A nearest-neighbor Ga_Si–Ga_Si pair in alpha-quartz SiO2 in No. 154 (minimum-energy configuration at every charge state) was studied in r²SCAN (remark: not checked against measurements), where its lowest principal value of the elastic dipole (positive if it expands the crystal) (charge 0) equals -9.4 eV, its middle principal value of the elastic dipole (positive if it expands the crystal) (charge 0) equals 9.8 eV and its highest principal value of the elastic dipole (positive if it expands the crystal) (charge 0) equals 13.0 eV.
Within r²SCAN, a nearest-neighbor La_Zr–v_O pair in ZrSiO4 in No. 141 (minimum-energy configuration at every charge state) (remark: not checked against measurements) is found to have a lowest principal value of the elastic dipole (positive if it expands the crystal) (charge -1, Fermi level at the valence band top) of 12.3 eV, a middle principal value of the elastic dipole (positive if it expands the crystal) (charge -1, Fermi level at the valence band top) of 18.9 eV and a highest principal value of the elastic dipole (positive if it expands the crystal) (charge -1, Fermi level at the valence band top) of 20.3 eV.
Within r²SCAN, Sc on Si's site next to interstitial C in 4H-SiC in P63mc (in its lowest form at each charge) (remark: not checked against measurements) is found to have a lowest principal value of the elastic dipole (positive if it expands the crystal) (charge +1, Fermi level at the valence band top) of 5.0 eV, a middle principal value of the elastic dipole (positive if it expands the crystal) (charge +1, Fermi level at the valence band top) of 32.7 eV and a highest principal value of the elastic dipole (positive if it expands the crystal) (charge +1, Fermi level at the valence band top) of 45.5 eV.
A nearest-neighbor F_O–La_Zr pair in monoclinic ZrO2 in No. 14 (minimum-energy configuration at every charge state) was studied in DD-r²SCAN (remark: not checked against measurements), where its lowest principal value of the elastic dipole (positive if it expands the crystal) (charge 0) equals 12.8 eV, its middle principal value of the elastic dipole (positive if it expands the crystal) (charge 0) equals 20.6 eV and its highest principal value of the elastic dipole (positive if it expands the crystal) (charge 0) equals 22.4 eV.
Within HSE06, Zr on Al's site next to Zr on Al's site in wurtzite AlN in P63mc (in its lowest form at each charge) (remark: not checked against measurements) is found to have a lowest principal value of the elastic dipole (positive if it expands the crystal) (charge -1, Fermi level at the valence band top) of 5.8 eV, a middle principal value of the elastic dipole (positive if it expands the crystal) (charge -1, Fermi level at the valence band top) of 34.1 eV and a highest principal value of the elastic dipole (positive if it expands the crystal) (charge -1, Fermi level at the valence band top) of 38.3 eV.
A nearest-neighbor Li_Ga–Be_i pair in GaN (minimum-energy configuration at every charge state) was studied in HSEsol (remark: not checked against measurements), where its lowest principal value of the elastic dipole (positive if it expands the crystal) (charge +1, Fermi level at the valence band top) equals -1.2 eV, its middle principal value of the elastic dipole (positive if it expands the crystal) (charge +1, Fermi level at the valence band top) equals 1.2 eV and its highest principal value of the elastic dipole (positive if it expands the crystal) (charge +1, Fermi level at the valence band top) equals 8.8 eV.
Within r²SCAN, a Pd_i center in α-Al2O3 (at the energy minimum of the migration path) (remark: the supercell may bias an open shell's anisotropy; not checked against measurements) is found to have a lowest principal value of the elastic dipole (positive if it expands the crystal) (charge +2, Fermi level at the valence band top) of 19.6 eV, a middle principal value of the elastic dipole (positive if it expands the crystal) (charge +2, Fermi level at the valence band top) of 19.6 eV and a highest principal value of the elastic dipole (positive if it expands the crystal) (charge +2, Fermi level at the valence band top) of 46.1 eV.
Within r²SCAN, a nearest-neighbor Al_Hf–Si_Hf pair in ferroelectric orthorhombic HfO2 (minimum-energy configuration at every charge state) (remark: not checked against measurements) is found to have a lowest principal value of the elastic dipole (positive if it expands the crystal) (charge -1, Fermi level at the valence band top) of -13.1 eV, a middle principal value of the elastic dipole (positive if it expands the crystal) (charge -1, Fermi level at the valence band top) of 4.9 eV and a highest principal value of the elastic dipole (positive if it expands the crystal) (charge -1, Fermi level at the valence band top) of 13.3 eV.
Within r²SCAN, C on O's site next to La on Hf's site in HfZrO4 in Pc (an ordered alloy, in its lowest form at each charge) (remark: the pair may not be bound; not checked against measurements) is found to have a lowest principal value of the elastic dipole (positive if it expands the crystal) (charge -3, Fermi level at the valence band top) of 23.3 eV, a middle principal value of the elastic dipole (positive if it expands the crystal) (charge -3, Fermi level at the valence band top) of 36.2 eV and a highest principal value of the elastic dipole (positive if it expands the crystal) (charge -3, Fermi level at the valence band top) of 43.0 eV.
Ca on Sn's site in rutile SnO2 in P42/mnm (in its lowest form at each charge) was studied in DD-r²SCAN (remark: the supercell may bias an open shell's anisotropy; not checked against measurements), where its lowest principal value of the elastic dipole (positive if it expands the crystal) (charge 0) equals 11.4 eV, its middle principal value of the elastic dipole (positive if it expands the crystal) (charge 0) equals 18.8 eV and its highest principal value of the elastic dipole (positive if it expands the crystal) (charge 0) equals 23.8 eV.
Within DD-r²SCAN, Al on Si's site next to C on N's site in beta-Si3N4 in P63/m (in its lowest form at each charge) (remark: not checked against measurements) is found to have a lowest principal value of the elastic dipole (positive if it expands the crystal) (charge 0) of -4.6 eV, a middle principal value of the elastic dipole (positive if it expands the crystal) (charge 0) of 13.3 eV and a highest principal value of the elastic dipole (positive if it expands the crystal) (charge 0) of 16.7 eV.
A nearest-neighbor Fe_Ga–Zn_Ga pair in monoclinic Ga2O3 (minimum-energy configuration at every charge state) was studied in r²SCAN (remark: the supercell may bias an open shell's anisotropy; not checked against measurements), where its lowest principal value of the elastic dipole (positive if it expands the crystal) (charge 0) equals -1.1 eV, its middle principal value of the elastic dipole (positive if it expands the crystal) (charge 0) equals 1.8 eV and its highest principal value of the elastic dipole (positive if it expands the crystal) (charge 0) equals 3.8 eV.
A Fe_Y center in cubic Y2O3 (minimum-energy configuration at every charge state) was studied in r²SCAN (remark: the supercell may bias an open shell's anisotropy; not checked against measurements), where its lowest principal value of the elastic dipole (positive if it expands the crystal) (charge -1, Fermi level at the valence band top) equals -6.3 eV, its middle principal value of the elastic dipole (positive if it expands the crystal) (charge -1, Fermi level at the valence band top) equals -4.9 eV and its highest principal value of the elastic dipole (positive if it expands the crystal) (charge -1, Fermi level at the valence band top) equals -3.2 eV.
A nearest-neighbor Na_Zn–Li_i pair in ZnO (minimum-energy configuration at every charge state) was studied in HSE06 (remark: not checked against measurements), where its lowest principal value of the elastic dipole (positive if it expands the crystal) (charge 0) equals 8.1 eV, its middle principal value of the elastic dipole (positive if it expands the crystal) (charge 0) equals 8.1 eV and its highest principal value of the elastic dipole (positive if it expands the crystal) (charge 0) equals 8.6 eV.
A Cr_i center in CaF2 in No. 225 (at the energy minimum of the migration path) was studied in GGA-PBEsol (remark: the supercell may bias an open shell's anisotropy; not checked against measurements), where its lowest principal value of the elastic dipole (positive if it expands the crystal) (charge +3, Fermi level at the valence band top) equals 14.4 eV, its middle principal value of the elastic dipole (positive if it expands the crystal) (charge +3, Fermi level at the valence band top) equals 20.0 eV and its highest principal value of the elastic dipole (positive if it expands the crystal) (charge +3, Fermi level at the valence band top) equals 22.0 eV.
Within DD-r²SCAN, a nearest-neighbor Al_C–N_C pair in diamond (C) (minimum-energy configuration at every charge state) is found to have a lowest principal value of the elastic dipole (positive if it expands the crystal) (charge -1, Fermi level at the valence band top) of 23.4 eV, a middle principal value of the elastic dipole (positive if it expands the crystal) (charge -1, Fermi level at the valence band top) of 27.2 eV and a highest principal value of the elastic dipole (positive if it expands the crystal) (charge -1, Fermi level at the valence band top) of 49.7 eV.
Within HSE06, a nearest-neighbor B_Be–F_O pair in bromellite (BeO) (minimum-energy configuration at every charge state) (remark: not checked against measurements) is found to have a lowest principal value of the elastic dipole (positive if it expands the crystal) (charge +1, Fermi level at the valence band top) of -1.7 eV, a middle principal value of the elastic dipole (positive if it expands the crystal) (charge +1, Fermi level at the valence band top) of 2.1 eV and a highest principal value of the elastic dipole (positive if it expands the crystal) (charge +1, Fermi level at the valence band top) of 12.3 eV.
A nearest-neighbor P_In–Si_In pair in InP (minimum-energy configuration at every charge state) was studied in DD-r²SCAN (remark: the pair may not be bound), where its lowest principal value of the elastic dipole (positive if it expands the crystal) (charge +3, Fermi level at the valence band top) equals -11.8 eV, its middle principal value of the elastic dipole (positive if it expands the crystal) (charge +3, Fermi level at the valence band top) equals -11.0 eV and its highest principal value of the elastic dipole (positive if it expands the crystal) (charge +3, Fermi level at the valence band top) equals -10.0 eV.
Within GGA-PBEsol, an Au_i center in cubic Sc2O3 (at the energy minimum of the migration path) (remark: a rival form or path lies close; not checked against measurements) is found to have a lowest principal value of the elastic dipole (positive if it expands the crystal) (charge +1, Fermi level at the valence band top) of 11.1 eV, a middle principal value of the elastic dipole (positive if it expands the crystal) (charge +1, Fermi level at the valence band top) of 16.8 eV and a highest principal value of the elastic dipole (positive if it expands the crystal) (charge +1, Fermi level at the valence band top) of 20.1 eV.
Within HSE06, a nearest-neighbor S_O–v_O pair in hafnon (HfSiO4) (at the energy minimum of the migration path) (remark: not checked against measurements) is found to have a lowest principal value of the elastic dipole (positive if it expands the crystal) (charge +2, Fermi level at the valence band top) of 4.1 eV, a middle principal value of the elastic dipole (positive if it expands the crystal) (charge +2, Fermi level at the valence band top) of 13.1 eV and a highest principal value of the elastic dipole (positive if it expands the crystal) (charge +2, Fermi level at the valence band top) of 21.9 eV.